1. Ag2CdGeTe2S2 (C2): DFT-HSE06 (remark: doubtful: the cell and its end members may not have kept one structure) energy of mixing from Ag2CdGeTe4 and Ag2CdGeS4 in the I-4 structure 32.13 meV/atom